Simulation summary

At the Boltzmann equation in r2SCAN+U, with Sb's mass set to 52 level, CrSbO4 (Cmmm) (temperature: 300, mass of: Sb, mass: 52.0) shows a mean fractional linewidth ⟨Γ/ω⟩ at T = 300 K from the phonon BTE (r2SCAN+U, one element assigned a different mass) of 0.55 %, an off-diagonal fraction of the phonon thermal conductivity at 300 K in an r2SCAN+U BTE calculation with the mass of one atomic species changed of 0.32 %, a relative contribution of four-phonon processes to the scattering of heat-carrying modes at 300 K, from the r²SCAN+U Boltzmann transport equation with the atomic mass of one element modified of 4.5 % and a phonon mean free path at 50% cumulative lattice thermal conductivity at 300 K (BTE, r2SCAN+U, one element's mass changed) of 72.8 nm.
According to AMSET without the carriers' screening of phonons (r2SCAN's bands fitted to HSE06's, with spin-orbit coupling), chalcopyrite silver gallium selenide has a μe (n = 10¹⁹ cm⁻³, 600 K, AMSET) of 153 cm²/Vs.
According to DFT-r2SCAN, Tc₃Ti₅ (P4/mmm, #123) has a shear elastic modulus of 64 GPa and a modulus of elasticity of 170 GPa.
According to r2SCANh, Al₅Sc₃O₁₂ (Ia3̄d, #230) has a static dielectric constant ε0 of 16.1.
According to DFT-HSE06, Ti₂Tl₂O₅ (C2/m, #12) has a calculated Eg (direct) of 3.26 eV, a D_calc of 6.57 g/cc and an energy relative to competing phases of 38 meV/atom.
According to DFT-r2SCAN, Sc₆SbSe₅ (C2/m, #12) has a resistivity–mean free path product of 16.0 10⁻¹⁶ Ω m², a ρλ along the best axis of 14.8 10⁻¹⁶ Ω m², a resistivity × electron MFP, worst axis of 19.1 10⁻¹⁶ Ω m² and a net transport spin polarization along the majority-spin direction of 0.00 %.
According to r2SCAN+U, V₂O₃F (Cmcm, #63) has a V/N of 10.6 Å³ per atom.
According to DFT-r2SCAN, LaTiNbO6 (P3) has a ΔEf of -3.37 eV/atom.
According to r2SCAN+rVV10, 2H-silicon carbide has a B0 of 230 GPa. In experiments on SiC (phase not stated), the bulk modulus is 220 GPa (approximate).
According to DFT-HSE06, NaBaSbSe3 (P21/c) has a ΔEf of -1.24 eV/atom.
At the DFT-PBEsol level, AlZnPS (R3m, #160) (compare: mixture) shows a V0 (PBEsol) of 19.82 Å³ per atom and a PBEsol formation energy of -0.706 eV/atom.
According to r2SCAN+rVV10, MnBa₂Te₃ (Pnma, #62) has a largest atomic magnetic moment of 4.30 μB, a saturation magnetization of 0.00 T and an energy by which FM order is favored over the best competing order of -33 meV per magnetic atom.